Calculated properties

We ran HSE06 on r2SCAN geometries on Fe on Si's site at the C core of the basal 90° Shockley partial in silicon carbide (P63mc) (4H polytype, Burgers vector 1/3⟨1-100⟩, line along ⟨11-20⟩, glide plane (0001), core structure: glide set, with the double-period reconstruction, one defect per 12.3 Å of line) (remark: the same calculation in r2SCAN missed its lab check in Si) and found that its binding energy to the dislocation (positive = attractive) at a Fermi level 0.49 eV above the VBM is 1.39 eV and its binding energy to the dislocation (positive = attractive) at a Fermi level 2.91 eV above the VBM is 0.89 eV. We ran dielectric-dependent r2SCAN hybrid on r2SCAN geometries on interstitial Ni at the P core of the 90° Shockley partial in GaP (F-43m) (Burgers vector 1/6⟨112⟩, line along ⟨110⟩, glide plane (111), core structure: glide set, with the double-period reconstruction, one defect per 15.4 Å of line) (remark: the same calculation in r2SCAN missed its lab check in Si; includes the potential of a charged line, which depends on the cell) and found that its E_b to the dislocation (E_b > 0 attractive), E_F at midgap, q_core = -2, q_bulk = 0 is 1.38 eV. We ran HSE06 on r2SCAN geometries on interstitial O at the As core of the Frank partial of vacancy type in gallium arsenide (F-43m) (Burgers vector 1/3⟨111⟩, line along ⟨110⟩, fault plane (111), lowest core structure found, one defect per 16.0 Å of line) (remark: the same calculation in r2SCAN missed its lab check in Si) and found that its binding energy to the dislocation (positive = attractive) at a Fermi level 0.26 eV above the VBM is 1.67 eV and its binding energy to the dislocation (positive = attractive) at a Fermi level 1.22 eV above the VBM is 1.50 eV. When interstitial B at the Lomer edge dislocation in carbon (Fd-3m) (Burgers vector 1/2⟨110⟩, line along ⟨110⟩, glide plane (001), core structure: 5/7 ring, one defect per 10.1 Å of line) is calculated with DFT-r2SCAN (remark: this method missed its lab check in Si; the crystal between the cell's cores is strongly sheared), the segregation energy to the dislocation for charge state -1, sign chosen so that positive means attraction is 7.61 eV and the segregation energy to the dislocation for charge state 0, sign chosen so that positive means attraction is 6.93 eV. When O on As's site at the As core of the 30° Shockley partial in aluminum arsenide (F-43m) (Burgers vector 1/6⟨112⟩, line along ⟨110⟩, glide plane (111), core structure: glide set, with its core atoms paired along the line, one defect per 16.1 Å of line) is calculated with DFT-r2SCAN (remark: this method missed its lab check in Si; includes the potential of a charged line, which depends on the cell), the binding energy to the dislocation (positive = attractive) at a Fermi level 0.69 eV above the VBM is 1.84 eV and the binding energy to the dislocation (positive = attractive) at a Fermi level 1.05 eV above the VBM is 2.56 eV. We ran HSE06 on r2SCAN geometries on interstitial O at the perfect screw dislocation in germanium (Fd-3m) (Burgers vector 1/2⟨110⟩, line along ⟨110⟩, core structure: glide set, reconstructed with a double period, one defect per 16.1 Å of line) (remark: the same calculation in r2SCAN missed its lab check in Si; an electronic state is unsure) and found that its binding energy to the dislocation (positive = attractive) at a Fermi level 0.17 eV above the VBM is 1.31 eV and its binding energy to the dislocation (positive = attractive) at a Fermi level 0.42 eV above the VBM is 1.31 eV. We ran HSE06 on r2SCAN geometries on interstitial Mo at the perfect 60° dislocation in silicon (Fd-3m) (Burgers vector 1/2⟨110⟩, line along ⟨110⟩, glide plane (111), core structure: glide set, with a 5/7 ring and its core atoms paired along the line, one defect per 15.4 Å of line) (remark: the same calculation in r2SCAN missed its lab check) and found that its segregation energy to the dislocation for charge state 0, sign chosen so that positive means attraction is 0.37 eV and its segregation energy to the dislocation for charge state +1, sign chosen so that positive means attraction is 0.51 eV. We ran DFT-PBEsol on Ge on Rh's site at the 1/2⟨110⟩ edge dislocation in rhodium (Fm-3m) (Burgers vector 1/2⟨110⟩, line along ⟨112⟩, glide plane (111), one defect per 9.3 Å of line) (remark: the same calculation in r2SCAN missed its lab check in other metals) and found that its binding energy to the dislocation (positive = attractive) is 0.47 eV. When interstitial Li at the threading edge (a-type) dislocation in AlN (P63mc) (Burgers vector 1/3⟨11-20⟩, line along [0001], glide plane (1-100), core structure: 4 ring, one defect per 10.0 Å of line) is calculated with DFT-r2SCAN (remark: this method missed its lab check in Si; the clean core has a lower form, which was corrected for; the core shifts or is rebuilt, so it depends on the defects' spacing), the binding energy to the dislocation (positive = attractive) at a Fermi level 0.56 eV above the VBM is 1.57 eV and the binding energy to the dislocation (positive = attractive) at a Fermi level 3.09 eV above the VBM is 2.54 eV. When the Sb vacancy at the Al core of the 30° Shockley partial in AlSb (F-43m) (Burgers vector 1/6⟨112⟩, line along ⟨110⟩, glide plane (111), core structure: glide set, with its core atoms paired along the line, one defect per 17.5 Å of line) is calculated with HSE06 on r2SCAN geometries (remark: the same calculation in r2SCAN missed its lab check in Si; includes the potential of a charged line, which depends on the cell), the segregation energy to the dislocation for charge state -1, sign chosen so that positive means attraction is 1.02 eV and the segregation energy to the dislocation for charge state +1, sign chosen so that positive means attraction is 1.03 eV. We ran DFT-PBEsol on Zr on W's site at the 1/2⟨111⟩ 71° mixed dislocation in tungsten (Im-3m) (Burgers vector 1/2⟨111⟩, line along ⟨111⟩, glide plane (110), one defect per 8.2 Å of line) (remark: the same calculation in r2SCAN missed its lab check) and found that its binding energy to the dislocation (positive = attractive) is 0.86 eV. We ran HSE06 on r2SCAN geometries on Li on Ga's site at the perfect basal screw dislocation in gallium nitride (P63mc) (Burgers vector 1/3⟨11-20⟩, line along ⟨11-20⟩, core structure: shuffle set, in the middle of a six-membered ring, one defect per 12.7 Å of line) (remark: the same calculation in r2SCAN missed its lab check in Si) and found that its segregation energy to the dislocation for charge state -2, sign chosen so that positive means attraction is 1.01 eV, its segregation energy to the dislocation for charge state 0, sign chosen so that positive means attraction is 1.81 eV and its segregation energy to the dislocation for charge state -1, sign chosen so that positive means attraction is 1.43 eV. We ran DFT-PBEsol on interstitial O at the 1/2⟨111⟩ 71° mixed dislocation in tantalum (Im-3m) (Burgers vector 1/2⟨111⟩, line along ⟨111⟩, glide plane (110), one defect per 8.5 Å of line) (remark: the same calculation in r2SCAN missed its lab check) and found that its binding energy to the dislocation (positive = attractive) is 0.27 eV. We ran dielectric-dependent r2SCAN hybrid on r2SCAN geometries on Mg on Al's site at the P core of the 30° Shockley partial in aluminum phosphide (F-43m) (Burgers vector 1/6⟨112⟩, line along ⟨110⟩, glide plane (111), core structure: glide set, with its core atoms paired along the line, one defect per 15.5 Å of line) (remark: the same calculation in r2SCAN missed its lab check in Si; includes the potential of a charged line, which depends on the cell) and found that its segregation energy to the dislocation for charge state -1, sign chosen so that positive means attraction is 0.66 eV. When interstitial Cu at the Ga core of the 30° Shockley partial in GaSb (F-43m) (Burgers vector 1/6⟨112⟩, line along ⟨110⟩, glide plane (111), core structure: glide set, with its core atoms paired along the line, one defect per 17.3 Å of line) is calculated with DFT-r2SCAN (remark: this method missed its lab check in Si; includes the potential of a charged line, which depends on the cell), the binding energy to the dislocation (positive = attractive) at a Fermi level 0.09 eV above the VBM is 0.49 eV and the binding energy to the dislocation (positive = attractive) at a Fermi level 0.36 eV above the VBM is 0.49 eV. We ran DFT-r2SCAN on Sn on In's site at the In core of the 90° Shockley partial in indium phosphide (F-43m) (Burgers vector 1/6⟨112⟩, line along ⟨110⟩, glide plane (111), core structure: glide set, with the double-period reconstruction, one defect per 16.7 Å of line) (remark: this method missed its lab check in Si; includes the potential of a charged line, which depends on the cell) and found that its segregation energy to the dislocation for charge state +1, sign chosen so that positive means attraction is 0.83 eV. When As on Se's site at the Se core of the 30° Shockley partial in ZnSe (F-43m) (Burgers vector 1/6⟨112⟩, line along ⟨110⟩, glide plane (111), lowest core structure found, one defect per 16.0 Å of line) is calculated with DFT-r2SCAN (remark: this method missed its lab check in Si), the segregation energy to the dislocation for charge state 0, sign chosen so that positive means attraction is 0.49 eV. We ran dielectric-dependent r2SCAN hybrid on r2SCAN geometries on O on As's site at the B core of the 90° Shockley partial in boron arsenide (F-43m) (Burgers vector 1/6⟨112⟩, line along ⟨110⟩, glide plane (111), core structure: glide set, with the double-period reconstruction, one defect per 13.5 Å of line) (remark: the same calculation in r2SCAN missed its lab check in Si; includes the potential of a charged line, which depends on the cell; an electronic state is unsure) and found that its E_b to the dislocation (E_b > 0 attractive), E_F at midgap, q_core = +1, q_bulk = 0 is 2.02 eV. We ran HSE06 on r2SCAN geometries on interstitial Ag at the Te core of the Frank partial of interstitial type in cadmium telluride (F-43m) (Burgers vector 1/3⟨111⟩, line along ⟨110⟩, fault plane (111), lowest core structure found, one defect per 18.5 Å of line) (remark: the same calculation in r2SCAN missed its lab check in Si; the clean core has a lower form, which was corrected for; includes the potential of a charged line, which depends on the cell) and found that its binding energy to the dislocation (positive = attractive) at a Fermi level 0.33 eV above the VBM is 0.76 eV and its binding energy to the dislocation (positive = attractive) at a Fermi level 1.44 eV above the VBM is 1.65 eV. When interstitial B at the 1/2⟨110⟩ edge dislocation in silver (Fm-3m) (Burgers vector 1/2⟨110⟩, line along ⟨112⟩, glide plane (111), one defect per 9.9 Å of line) is calculated with DFT-PBEsol (remark: the same calculation in r2SCAN missed its lab check), the binding energy to the dislocation (positive = attractive) is 0.29 eV. We ran HSE06 on r2SCAN geometries on O on S's site at the S core of the 30° Shockley partial in zinc sulfide (F-43m) (Burgers vector 1/6⟨112⟩, line along ⟨110⟩, glide plane (111), core structure: glide set, unreconstructed, one defect per 15.2 Å of line) (remark: the same calculation in r2SCAN missed its lab check in Si) and found that its binding energy to the dislocation (positive = attractive) at a Fermi level 1.42 eV above the VBM is 0.71 eV and its binding energy to the dislocation (positive = attractive) at a Fermi level 3.14 eV above the VBM is 0.71 eV.